Computed values

TiAs2 (Pnma) / r2SCAN / n(Ti 3d) per atom summed over filled states 3.0 / mean energy of the filled titanium 3d states measured from the Fermi level -2.48 eV / n(As 4s) per atom summed over filled states 1.7 / mean energy of the filled arsenic 4s states measured from the Fermi level -11.44 eV / n(As 4p) per atom summed over filled states 3.5 / mean energy of the filled arsenic 4p states measured from the Fermi level -3.99 eV
K2CoCl4F2 (#12) / r²SCAN+U / n(F 2p) per atom summed over filled states 5.6 / occupied F 2p band center relative to the valence band maximum -3.18 eV